First-principles data

The reaction Zr* + DME(g) → Zr(DME)* (DME = 1,2-dimethoxyethane) at a top Zr atom (originally bonded to 6 F; already out on the surface, 6.4 Å from its lattice site) on fluorinated m-ZrO₂(1̄11), F areal density 18.0 × 10¹⁴ cm⁻² (on a reconstructed surface, cell area 1.33 nm²) was studied in rev-vdW-DF2//r2SCAN+rVV10 (remark: not checked against measurements; includes a rearrangement of the surface; the surface has many rebuilt forms, and lower ones may exist; the surface is metastable, as it has a lower form), where its reaction energy ΔE for taking up the ligand equals -1.94 eV.
Within HSE06 on r2SCAN geometries, a Ga atom (bonded to 4 O; to 5 O without the defect; 2.30 Å from the defect) at an O vacancy (charge 0; the missing O was bonded to 3 Ga; nearest metals Ga at 1.5 Å, Ga at 1.6 Å, Ga at 2.3 Å, In at 3.5 Å and Ga at 3.7 Å) in amorphous In-Ga-O with In:Ga = 1:5 (remark: such values missed their lab check; a learned potential made the glass) is found to have a ⁷¹Ga NMR quadrupolar coupling parameter C_Q of 24.5 MHz.
A Ga atom (bonded to 4 O; 2.49 Å from the defect) at interstitial H (charge +1; as a hydroxyl; nearest metals Ga at 2.5 Å, Ga at 2.5 Å, Zn at 2.6 Å, In at 2.7 Å and In at 2.7 Å) in amorphous In-Ga-Zn oxide (In:Ga:Zn = 2:1:2) was studied in DFT-r2SCAN (remark: such values missed their lab check; a learned potential made the glass; includes a lasting rearrangement of the glass; the sign means little, as η is near 1), where its ⁷¹Ga NMR quadrupolar coupling parameter C_Q equals -9.9 MHz and its EFG asymmetry parameter η equals 0.99.
Within DFT-PBEsol, one Hf adatom at the A step of Ag(111), the step with a square microfacet (remark: the same calculation in r2SCAN+rVV10 missed its lab check on barriers; the adatom is metastable, as it's lower once it enters or rearranges the surface) is found to have a terrace hopping barrier, upper terrace of 0.064 eV, an energy barrier for hops parallel to the step, at its lower edge of 0.440 eV, a step-descent barrier by hopping, from the upper step edge of 0.913 eV, an E_ES (hopping), descent saddle relative to terrace saddle of 0.956 eV, a push-out barrier for step descent, from the upper edge of 0.001 eV and an Ehrlich–Schwöbel barrier via atomic exchange (saddle-point energy at the step minus that on the terrace) of 0.044 eV.
A Si atom (bonded to 1 O at 1.65 Å and 3 N at 1.72 to 1.76 Å; 3.0 Å from the defect's centre; 1.8 Å into the amorphous Si3N4 from the interface) at an N dangling bond (backed by two Si) with Se in place of the N (charge 0; 4.2 Å into the amorphous Si3N4 from the interface) in a stack of SiO₂/Si₃N₄ interface was studied in PBEsol ΔSCF on HSE06 geometries (remark: atoms' shifts narrowly missed their lab check; one small model of the interface; the frozen core made Si's shifts 12% too large in test molecules), where its ΔE_B(Si 2p) relative to the same atom in the defect-free system equals 0.01 eV, its contribution of initial-state effects to the silicon 2p XPS shift compared with the same atom without the defect equals 0.09 eV and its final-state contribution to the Si 2p core-level shift relative to the same atom without the defect equals -0.08 eV.
Within DD-RSH-CAM, zinc incorporated on the titanium sublattice in rutile O₂Ti [No. 136] is found to have a closest zinc–oxygen distance, charge state 0 of 1.97 Å and an off-center displacement of Zn (charge state 0) of 0.22 Å.
Boron incorporated on the oxygen sublattice in B-O₅Ta₂ (occupying 8f with 2 Ta neighbours at an average 1.92 Å) was studied in r2SCAN with HSE06 band edges + a polaron self-interaction correction (remark: a charge may not be stable; the host's gap is unsure), where its transition level ε(0/-) measured from the VBM equals 4.09 eV and its transition level ε(0/-) measured down from the CBM equals 0.65 eV.
In on Ga's site next to a vacancy of Ga in beta-Ga2O3 [C2/m] (charge -1, spin 1, on the Ga site with 4 O at a mean 1.84 Å and the Ga site with 6 O at a mean 2.00 Å, about Cs symmetry, nucleus: O with 2 Ga at 1.97 to 1.98 Å, 7.45 Å from the atom with the most spin) was studied in DFT-HSE06, where its ¹⁷O A-tensor eigenvalue of smallest magnitude equals 43.0 MHz, its principal component of A(¹⁷O) with the second-largest magnitude equals 44.2 MHz, its largest-magnitude principal value of the ¹⁷O hyperfine tensor equals -159 MHz and its core spin-polarisation contribution to A_iso(¹⁷O) equals 57.9 MHz.
Within RPBE ΔSCF on r2SCAN+rVV10 geometries, a C atom (bonded to 3 F and C; one of 2 alike) of intact adsorbed hexafluoroacetylacetone (enol) on bare Cu(111) (coverage 1.14 per nm²) (remark: not checked against measurements) is found to have a core-level C 1s binding-energy shift (relative to C bonded to 3 F and C in gaseous Hhfac, a mean over 2 such atoms, after adding the adsorbate-free surface's work function) of -2.87 eV.
Within PBEsol on r2SCAN+rVV10 geometries, a free-standing ZrO₂ slab (parent phase: polar orthorhombic Pca21, orientation: (001), cation layers: 6) (Ce-doped in the outermost cation plane of the negative polar face, 1 Zr replaced per 1×2 cell of 53 Å², 2 H⁺ per cell added to that face and 2 OH⁻ to the positive face, polar axis c) (remark: the same calculation in r2SCAN+rVV10 missed its lab check) is found to have a Ce segregation energy relative to the film center, negative when favorable of -0.596 eV per Ce.
polar orthorhombic (Pca21) HfO₂ with S on 6.25% of the anion sites (lowest unconstrained ferroelectric switching pathway identified for 32 f.u., Hf₃₂O₆₀S₄ supercell, zero external stress) was studied in DFT-PBEsol (remark: not checked against measurements), where its barrier height for polarization switching equals 27.6 meV per formula unit.
Within ωB97M-V/SMD//B3LYP-D4, the fourth transition state in the aqueous cleavage of the Si-O bond of Si(OSiH₃)F₂-OSiH₃ (a cluster model of SiO₂) by HF₂⁻ (4 further explicit waters, etchant at 1 mol/L, associative path; at this point: Si-O breaks) is found to have a Wiberg bond index of the Si–O bond to the leaving group of 0.11, an IAO partial charge of the central Si of 2.00 e and an intrinsic atomic orbital (IAO) charge of the departing oxygen of -0.87 e.